TiO2 (anatase), (100) surface plane, film thickness 5.7 Å
functional: optB88-vdW
surface energy per unit area: 0.95 J/m²
experimental value: TiO2 (anatase, I41/amd): mean surface energy = 0.74 J/m² (anhydrous surface)

Nb2W2Mo (100) surface (space group C2/m), film thickness 6.5 Å
functional: PET-MAD-S 1.6 (machine-learned potential)
surface energy per unit area: 2.92 J/m²

IrCoAl2 (110) surface (space group Fm-3m), film thickness 8.3 Å
functional: MACE-MPA-0 (machine-learned potential)
surface energy per unit area: 1.96 J/m²

NiPdSi2 (100) surface (space group P2_1), film thickness 4.5 Å
functional: r²SCAN
surface energy per unit area: 0.83 J/m²

HfZrNbN3 (11-20) surface (space group P3m1), film thickness 6.4 Å
functional: MACE-MPA-0 (machine-learned potential)
surface energy per unit area: 2.18 J/m²

ordered Mg0.5Zn0.5O (11-20) surface (space group P3m1), film thickness 9.8 Å
functional: rigid-ion Morse (force field)
surface energy per unit area: 1.27 J/m²

Mg2SnS3 (010) surface (space group Immm), film thickness 11.0 Å
functional: GGA-PBEsol
surface energy per unit area: 0.21 J/m²

YNbO4 (001) surface (space group P2/c), film thickness 5.3 Å
functional: SevenNet-0 (machine-learned potential)
surface energy per unit area: 0.75 J/m²